Computed values

Crystal  Space group  Case  Theory  Remark  Result
Cu2RhCo4Ni  P4/mmm  -  GGA-PBEsol  -  atomic volume 11.1 Å3/atom
Sb6 Sc1 Y5  C2/m  -1.5% (001) biaxial strain  r²SCAN  -  longest Sc bond length in the first coordination shell 3.002 Å; out-of-plane strain ε⊥ for the (001) orientation 1.319 %
Bi1 S3 Sc1  R3c  under biaxial strain of +2% in the (0001) plane, other dimensions fixed  r2SCAN+rVV10  -  computed electronic band gap 2.00 eV
Co2 Ta1 V1  P2_1/m  using the TaNbCo2 cell parameters  r²SCAN  -  electronic DOS in a window of about ±0.2 eV centered on the Fermi energy 0.593 states/eV per atom
ordered MgS0.5Se0.25Te0.25  P-4m2  -  PET-OMAD-S (machine-learned potential)  -  Hill shear modulus 14.06 GPa; aggregate Young's modulus Y (VRH) 38.37 GPa; stiffness matrix element C11 72.70 GPa; stiffness matrix element C12 30.16 GPa; stiffness matrix element C13 41.78 GPa; stiffness matrix element C33 54.11 GPa
ordered ZnS0.25Se0.25Te0.5  P-4m2  -  SevenNet-l3i5 (machine-learned potential)  -  minimum optical phonon frequency ω_min at the Γ point (imaginary modes negative) 46.85 cm^-1
Co2 Pt5 Sn1  I4/mmm  -  HSE  -  formation energy -0.52 eV per atom
Au1 Co1 Cu1 In3  P-3m1  -  GGA-PBEsol  -  formation energy 0.00 eV per atom
ordered CuI0.75Cl0.25  P-43m  -0.5% (001) biaxial strain  B3PW91  doubtful: the step to a band edge, which was taken from another method's bands, may not hold here  computed electronic band gap 2.59 eV
As1 K1 Na1 Rb1  P6_3mc  -  LDA  -  atomic volume 31.3 Å3/atom
SrTlO3  Pm-3m  -  GGA-PBEsol  -  K0 113 GPa
Ag1 Au1 Co2 In2  P3m1  -  PET-OMat-S (machine-learned potential)  -  minimum optical phonon frequency ω_min at the Γ point (imaginary modes negative) 65.63 cm^-1
γ-GeTe  -  -  r2SCAN+rVV10  -  median optical transition energy 1.493 eV
Si  I4/mmm  -  HSE  -  electronic DOS in a window of about ±0.2 eV centered on the Fermi energy 0.352 states/eV per atom
Pb7 S1 Te6  C2/m  -0.5% (001) biaxial strain  GFN1-xTB (tight binding)  -  atomic volume 28.8 Å3/atom
Ti2SiGeO8  Pmma  -  DD-r2SCANH  -  computed direct gap Eg,dir 3.212 eV